Calculations on Ag4GaAl3 (C2/m) with DFT (r2SCAN) yield an imaginary part of the dielectric constant due to interband transitions at 0.5 eV of 136, an imaginary part of the dielectric constant due to interband transitions at 0.75 eV of 58, an imaginary part of the dielectric constant due to interband transitions at 1 eV of 34, an imaginary part of the dielectric constant due to interband transitions at 1.25 eV of 22, an imaginary part of the dielectric constant due to interband transitions at 1.5 eV of 17 and an imaginary part of the dielectric constant due to interband transitions at 2 eV of 17.
Calculations on TaZn8 (I4/mmm) with DFT (r2SCAN) yield an imaginary part of the dielectric constant due to interband transitions at 0.5 eV of 61, an imaginary part of the dielectric constant due to interband transitions at 0.75 eV of 32, an imaginary part of the dielectric constant due to interband transitions at 1 eV of 22, an imaginary part of the dielectric constant due to interband transitions at 1.25 eV of 27, an imaginary part of the dielectric constant due to interband transitions at 1.5 eV of 36 and an imaginary part of the dielectric constant due to interband transitions at 2 eV of 29.
Calculations on Ga2Sr2Zn3 (No. 12) with DFT (r2SCAN) yield an imaginary part of the dielectric constant due to interband transitions at 0.5 eV of 56, an imaginary part of the dielectric constant due to interband transitions at 0.75 eV of 36, an imaginary part of the dielectric constant due to interband transitions at 1 eV of 27, an imaginary part of the dielectric constant due to interband transitions at 1.25 eV of 26, an imaginary part of the dielectric constant due to interband transitions at 1.5 eV of 18 and an imaginary part of the dielectric constant due to interband transitions at 2 eV of 12.
Calculations on NiTi4Zn (No. 123) with DFT (r2SCAN) yield an imaginary part of the dielectric constant due to interband transitions at 3 eV of 13 and an imaginary part of the dielectric constant due to interband transitions at 5 eV of 6.2.
Calculations on HfPd2Au2 (C2/m) with DFT (r2SCAN) yield an imaginary part of the dielectric constant due to interband transitions at 3 eV of 15 and an imaginary part of the dielectric constant due to interband transitions at 5 eV of 9.1.
With DFT (r2SCAN), we obtain for GaMoTaTi (No. 99) an imaginary part of the dielectric constant due to interband transitions at 3 eV of 23 and an imaginary part of the dielectric constant due to interband transitions at 5 eV of 13.
With DFT (r2SCAN), we obtain for La2Pd6Sb (C2/m) an imaginary part of the dielectric constant due to interband transitions at 3 eV of 13 and an imaginary part of the dielectric constant due to interband transitions at 5 eV of 9.2.
Calculations on BaPd5Ga3 (Cmcm) with DFT (r2SCAN) yield an imaginary part of the dielectric constant due to interband transitions at 0.5 eV of 84, an imaginary part of the dielectric constant due to interband transitions at 0.75 eV of 57, an imaginary part of the dielectric constant due to interband transitions at 1 eV of 36, an imaginary part of the dielectric constant due to interband transitions at 1.25 eV of 27, an imaginary part of the dielectric constant due to interband transitions at 1.5 eV of 20 and an imaginary part of the dielectric constant due to interband transitions at 2 eV of 15.
Calculations on CuNb (No. 63) with DFT (r2SCAN) yield an imaginary part of the dielectric constant due to interband transitions at 3 eV of 19 and an imaginary part of the dielectric constant due to interband transitions at 5 eV of 9.1.
With r²SCAN+rVV10, we obtain for Sb3ScY2 (No. 12) an imaginary part of the dielectric constant due to interband transitions at 0.5 eV of 3.3, an imaginary part of the dielectric constant due to interband transitions at 0.75 eV of 0.73, an imaginary part of the dielectric constant due to interband transitions at 1 eV of 12, an imaginary part of the dielectric constant due to interband transitions at 1.25 eV of 16, an imaginary part of the dielectric constant due to interband transitions at 1.5 eV of 15 and an imaginary part of the dielectric constant due to interband transitions at 2 eV of 13.
Calculations on Au2RhSc3 (No. 123) with DFT (r2SCAN) yield an imaginary part of the dielectric constant due to interband transitions at 3 eV of 6.8 and an imaginary part of the dielectric constant due to interband transitions at 5 eV of 9.0.
With DFT (r2SCAN), we obtain for Co2InNp2 (No. 127) an imaginary part of the dielectric constant due to interband transitions at 3 eV of 15 and an imaginary part of the dielectric constant due to interband transitions at 5 eV of 11.